{"formula": "clean Cu(111)", "case": "ordered monolayer of the thiol C8H18S (R-SH → RS* + ½ H2, R = octyl)", "xc": "r2SCAN+rVV10 on rev-vdW-DF2 geometries", "remark": "not checked against measurements; without the metal adatoms that real thiolates bind; a small difference, which magnifies errors", "reaction energy per added molecule (on going from 3.64 to 4.55 per nm², negative if favourable) [eV]": -1.5, "reaction energy per added molecule (on going from 4.55 to 5.21 per nm², negative if favourable) [eV]": -2.0}
{"formula": "Si3Ge (P-4m2) with Bi on 12.5% of the Ge sites (1.5×10²¹ cm⁻³)", "case": "ordered alloy, periodic array of neutral dopants, at the undoped r2SCAN lattice, no spin-orbit coupling", "xc": "r2SCAN", "remark": "not checked against measurements", "number of free electrons per dopant": 1}
{"formula": "an isolated pair of neutral Co and Zn atoms", "case": "lowest electronic state found, classical scattering by the repulsive part of the potential, Co striking Zn at rest, by laboratory energy", "xc": "scalar-relativistic r2SCAN", "remark": "not checked against measurements", "nuclear stopping cross section (at 190 eV) [eV Å²]": 327, "nuclear stopping cross section (at 570 eV) [eV Å²]": 609, "nuclear stopping cross section (at 1901 eV) [eV Å²]": 1060, "nuclear stopping cross section (at 5704 eV) [eV Å²]": 1650}
{"formula": "ferroelectric o-phase (Pca21) HfO2 (111) layer between two grounded W-terminated WN (0001) contacts", "case": "6 cation planes thick, NiAs-type WN strained to fit the film, abrupt single-domain model, polarization counted from cubic fluorite", "xc": "PBEsol on r2SCAN+rVV10 geometries", "remark": "the same calculation in HSE06 missed its lab check; the electrode is strained by up to 5.0%", "electron barrier (interface that the polarization points away from) [eV]": 1.38, "electron barrier (interface that the polarization points toward) [eV]": 2.04, "hole barrier (interface that the polarization points away from) [eV]": 2.98, "hole barrier (interface that the polarization points toward) [eV]": 2.32}
{"formula": "molybdenum (Mo)", "sg": "Im-3m", "case": "step running along the [1-10] direction on the (110) facet, unreconstructed, one layer high, from the vicinal (7 7 -2) surface with terraces 10.9 Å wide, for the Mo atom with 13 neighbours within 3.25 Å", "xc": "PBEsol", "outward displacement from the bulk site (normal to the vicinal surface) [Å]": 0.06, "mean change in its bond lengths from the bulk [%]": -0.9, "centre of its occupied d states (relative to the Fermi level) [eV]": -2.68}
{"formula": "TaC", "sg": "Fm-3m", "case": "dissolved Pt, rich limits set by the pure elements or spontaneous vacancies, ignoring other compounds", "xc": "PBEsol on r2SCAN geometries", "remark": "not checked against measurements", "equilibrium activation energy of diffusion as an interstitial, from its most stable site (Ta-rich) [eV]": 7.92, "equilibrium activation energy of diffusion as an interstitial, from its most stable site (C-rich) [eV]": 7.63}
{"formula": "gas-phase silyl group transfer between SiH(CH3)3 and Si2H6 producing CH3Si(CH3)2SiH3 and SiH4", "xc": "transition-state theory with Eckart tunneling on PBE0-D3(BJ)//ωB97X-D3(BJ)", "remark": "not checked against measurements", "log10 of the rate constant in cm³ molecule⁻¹ s⁻¹ (100 °C, high-pressure limit)": -49.2, "log10 of the rate constant in cm³ molecule⁻¹ s⁻¹ (200 °C, high-pressure limit)": -41.9, "log10 of the rate constant in cm³ molecule⁻¹ s⁻¹ (300 °C, high-pressure limit)": -37.1, "log10 of the rate constant in cm³ molecule⁻¹ s⁻¹ (400 °C, high-pressure limit)": -33.7}
{"formula": "second transition state in the aqueous cleavage of the Ge-O bond of Ge(OH)3-OSi(OH)3 (a cluster model of SiGe's oxide) by acid hydrolysis with H3O⁺", "case": "3 further explicit waters, etchant at 1 mol/L, associative path; at this point: H transfer", "xc": "B3LYP-D4/C-PCM", "Ge-O distance (bond to the leaving group) [Å]": 1.916, "magnitude of the imaginary frequency [cm-1]": 262}
{"formula": "indium phosphide (InP)", "case": "P_i defect, charge +2, spin 1/2, about C3v symmetry, nucleus: In with 4 P at 2.55 to 2.57 Å, 5.76 Å from the atom with the most spin", "xc": "PBEsol on HSE06 geometries", "remark": "this charge is never the stable one", "net spin on the atom (in its Voronoi cell) [electrons]": 0.012}
{"formula": "aqueous conversion of [CdF2(H2O)4] (distorted octahedral, singlet) to [CdF2(H2O)2] (tetrahedral, singlet)", "case": "balanced by liquid water", "xc": "r2SCAN-D4/SMD//B3LYP-D4 with no outer waters", "remark": "not checked against measurements", "standard Gibbs energy change at 25 °C [kJ/mol]": 9.4}
{"formula": "4H-SiC", "sg": "P63mc", "case": "Cr on Si's site, 4H polytype, charge 0, spin 1, on the quasi-cubic site of Si, about C3v symmetry, nucleus: Si with 4 C at 1.88 to 1.89 Å, 3.07 Å from the atom with the most spin, mean of 9 alike", "xc": "DD-PBE0 on HSE06 geometries", "remark": "the isotropic part lacks core polarization", "isotropic ²⁹Si hyperfine coupling a [MHz]": -15.4, "axial ²⁹Si hyperfine coupling b (A∥ = a + 2b) [MHz]": -1.13}
{"formula": "PH2* → PH* + H* on Al/Ni-terminated NiAl(110)", "xc": "rev-vdW-DF2", "P-H distance in the transition state (breaking bond) [Å]": 2.02, "magnitude of the transition state's imaginary frequency (rigid slab) [cm-1]": 559, "net Bader charge on the adsorbate in the transition state [e]": -0.63, "zero-point correction to the forward barrier [eV]": -0.10}
{"formula": "clean Si(001)-(2×1) surface", "case": "band of the symmetric Si-H stretch of SiH3 bonded to Ge (one mode per cell) at the reacting site after the step SiH4(g) → SiH3* + H* (at neighbouring atoms of two dimers in one row (bare Si and bare Ge)), 2.4 nm² cell", "xc": "PBEsol", "remark": "the product may have lower forms", "mean length of the stretching bonds [Å]": 1.498}
{"formula": "chromium–rubidium neutral-atom pair in isolation", "case": "lowest electronic state found", "xc": "scalar-relativistic r2SCAN", "energy of the next electron configuration found above the lowest (0.9 Å apart) [eV]": 0.70, "energy of the next electron configuration found above the lowest (1 Å apart) [eV]": 0.31, "energy of the next electron configuration found above the lowest (1.1 Å apart) [eV]": 0.62, "energy of the next electron configuration found above the lowest (1.2 Å apart) [eV]": 0.31, "energy of the next electron configuration found above the lowest (1.4 Å apart) [eV]": 0.18, "energy of the next electron configuration found above the lowest (1.5 Å apart) [eV]": 0.05}
{"formula": "pseudomorphic Al/Rh(100)", "xc": "RPBE", "remark": "the same calculation in r2SCAN+rVV10 missed its lab check on wetting", "energy per atom to add monolayer 1 from the unstrained bulk metal (negative if it wets) [eV]": -1.23, "energy per atom to add monolayer 2 from the unstrained bulk metal [eV]": -0.16, "energy per atom to add monolayer 3 from the unstrained bulk metal [eV]": 0.00, "change in surface energy from the first monolayer, against the bulk metal [J/m²]": -2.65, "binding energy per atom of the first monolayer against free atoms (positive if bound) [eV]": 4.39, "energy per atom to bury the first monolayer under the substrate's top layer [eV]": -0.57}
{"formula": "aluminum (Al)", "sg": "Fm-3m", "case": "Os substituting for Al at the (111) coherent twin boundary, relative to its site in the bulk", "xc": "r2SCAN (VASP)", "remark": "not checked against measurements; the reference site may not be converged", "site energy (0.0 Å from the fault's middle, in hexagonal stacking) [eV]": -0.004, "site energy (2.3 Å from the fault's middle, in cubic stacking) [eV]": 0.227, "site energy (4.6 Å from the fault's middle, in cubic stacking) [eV]": -0.016, "site energy (6.9 Å from the fault's middle, in cubic stacking) [eV]": 0.031}
{"formula": "gaseous MoCl3(NMe2)", "case": "name: trichloro(dimethylamido)molybdenum", "xc": "B2GP-PLYP-D3(BJ)//ωB97X-D3(BJ)", "remark": "not checked against measurements; spin-contaminated", "vertical ionization energy [eV]": 7.92, "adiabatic ionization energy [eV]": 7.48}
{"formula": "Ru2Al3", "sg": "I4/mmm", "case": "0.2 at.% excess Al", "xc": "PBEsol + transition-state theory with r2SCAN vibrations", "remark": "the same calculation in r2SCAN missed its lab check on diffusion in compounds; a lower path may exist; uses lower magnetic states in which it wasn't relaxed", "Arrhenius activation energy at 300 °C of the net-transport (not tracer) diffusivity of whole formula units (along c) [eV]": 4.97, "log10 of the net-transport (not tracer) diffusivity of whole formula units in cm²/s at 100 °C (along c)": -66.6, "log10 of the net-transport (not tracer) diffusivity of whole formula units in cm²/s at 300 °C (along c)": -43.2, "log10 of the net-transport (not tracer) diffusivity of whole formula units in cm²/s at 400 °C (along c)": -36.7}
{"formula": "elementary step SiF2* → SiF* + F* on the Si-terminated (011) surface of MnP-type RhSi (axes b < a < c)", "xc": "rev-vdW-DF2", "remark": "not checked against measurements", "reaction energy (each species adsorbed separately) [eV]": 0.12}
{"formula": "dissociation of I from adsorbed SiIOC(CH3)(CHC(CH3)(O)), leaving SiOC(CH3)(CHC(CH3)(O))* with I* also adsorbed, on the Ni/Si-terminated (111) facet of NiSi", "xc": "r2SCAN+rVV10//rev-vdW-DF2", "remark": "the same calculation in rev-vdW-DF2 missed its lab check", "activation barrier from the adsorbed reactant [eV]": 0.47}
{"formula": "bromine–antimony neutral-atom pair in isolation", "case": "lowest electronic state found, relative to the separate atoms", "xc": "scalar-relativistic r2SCAN", "remark": "not checked against measurements", "interaction energy (0.3 Å apart) [eV]": 10567.2, "interaction energy (0.35 Å apart) [eV]": 7193.3, "interaction energy (0.4 Å apart) [eV]": 5058.6, "interaction energy (0.45 Å apart) [eV]": 3563.2, "interaction energy (0.5 Å apart) [eV]": 2588.0, "interaction energy (0.6 Å apart) [eV]": 1476.0}
{"formula": "t-HfO2:Mg (P42/nmc) with 3.12% Mg on the cation sublattice and 1.56% charge-compensating V_O on the O sublattice", "case": "clamped to the polar phase's (111) plane at +1% biaxial strain, in its own lowest orientation, one quasi-random Hf31MgO63 cell", "xc": "r2SCAN", "remark": "not checked against measurements; the tetragonal cell is distorted, and is tetragonal only on average", "mean optical permittivity": 4.62}
{"formula": "gaseous Mo(C4H6)", "case": "name: (butadiene)molybdenum", "xc": "ωB97X-D3(BJ)", "remark": "a ground state's spin is unsure", "zero-point energy [eV]": 2.343}
{"formula": "titanium–gallium neutral-atom pair in isolation", "case": "lowest electronic state found, relative to the separate atoms", "xc": "scalar-relativistic PBE0", "remark": "not checked against measurements", "interaction energy (0.6 Å apart) [eV]": 631.0, "interaction energy (0.7 Å apart) [eV]": 368.3, "interaction energy (0.8 Å apart) [eV]": 229.7, "interaction energy (0.9 Å apart) [eV]": 147.8, "interaction energy (1 Å apart) [eV]": 95.47, "interaction energy (1.1 Å apart) [eV]": 61.85}
{"formula": "ruthenium aluminide (RuAl)", "sg": "Pm-3m", "case": "in tension along [221], other stresses relaxed", "xc": "PBEsol", "remark": "past the first instability in r2SCAN", "true tensile stress (at 15% tensile strain) [GPa]": 25.7, "true tensile stress (at 17.5% tensile strain) [GPa]": 26.4, "true tensile stress (at 20% tensile strain) [GPa]": 26.4, "true tensile stress (at 22.5% tensile strain) [GPa]": 26.1, "true tensile stress (at 25% tensile strain) [GPa]": 25.8}
{"formula": "gaseous InMe(OSiMe3)", "case": "name: methyl(trimethylsiloxo)indium", "xc": "ωB97M-V without VV10//ωB97X-D3(BJ)", "dipole moment [D]": 2.05}
{"formula": "gas-phase reaction MoOCl4 + SiF(OH)(OSiH3)2 → Mo(OSiF(OSiH3)2)(OH)Cl4", "case": "second reactant: a molecular model of a silanol beside a fluoride; surface modeled: silica", "xc": "transition-state theory with Eckart tunneling on ωB97M-V//ωB97X-D3(BJ) (ωB97X-V for some structures)", "remark": "not checked against measurements", "log10 of the rate constant in cm³ molecule⁻¹ s⁻¹ (100 °C, high-pressure limit)": -30.8, "log10 of the rate constant in cm³ molecule⁻¹ s⁻¹ (200 °C, high-pressure limit)": -27.9, "log10 of the rate constant in cm³ molecule⁻¹ s⁻¹ (300 °C, high-pressure limit)": -26.0, "log10 of the rate constant in cm³ molecule⁻¹ s⁻¹ (400 °C, high-pressure limit)": -24.6}
{"formula": "decomposition of adsorbed CH3CH to adsorbed CH3C and adsorbed H on silicon-terminated TiSi(210) (indexed with b < c < a)", "xc": "optB88-vdW//rev-vdW-DF2", "remark": "not checked against measurements", "reaction energy (each species adsorbed separately) [eV]": 0.39}
{"formula": "α-arsenic triselenide", "case": "H_i defect", "xc": "HSE06", "remark": "a lower state may be missing", "transition level above valence band (+1/-1) [eV]": 1.14, "transition level below conduction band (+1/-1) [eV]": 0.91}
{"formula": "elementary step CH2C* + O* → CHC* + OH* on Rh(111)", "xc": "harmonic transition-state theory on r2SCAN+rVV10//rev-vdW-DF2", "remark": "the same calculation in rev-vdW-DF2 missed its lab check on barriers; the slab's lower magnetic state isn't used", "log10 of the forward rate constant in s⁻¹ (200 °C, per site at unit coverages)": -2.8, "log10 of the forward rate constant in s⁻¹ (300 °C, per site at unit coverages)": 0.1, "log10 of the forward rate constant in s⁻¹ (400 °C, per site at unit coverages)": 2.0, "log10 of the backward rate constant in s⁻¹ (300 °C, per site at unit coverages)": 3.7}
{"formula": "indium arsenide (InAs)", "sg": "F-43m", "case": "three-layer twin on (111), both faces together", "xc": "PBEsol on r2SCAN geometries", "remark": "not checked against measurements", "fault energy [mJ/m²]": 31.1}
{"formula": "Si4O5N2 on (001) silicon", "case": "O atom (bonded to 2 Si at 1.61 to 1.62 Å with an angle of 148°; 3.0 Å from the defect's centre; 2.6 Å into the amorphous Si4O5N2 from the interface) at an N dangling bond (backed by two Si) with S in place of the N (charge 0; 4.8 Å into the amorphous Si4O5N2 from the interface) in a stack", "xc": "PBEsol ΔSCF on HSE06 geometries", "remark": "atoms' shifts narrowly missed their lab check; one small model of the interface", "core-level O 1s binding-energy shift (relative to the mean line inside the amorphous Si4O5N2 without the defect) [eV]": -0.25, "initial-state part of the O 1s shift (relative to the mean line inside the amorphous Si4O5N2 without the defect) [eV]": -0.03, "final-state (screening) part of the O 1s shift (relative to the mean line inside the amorphous Si4O5N2 without the defect) [eV]": -0.22}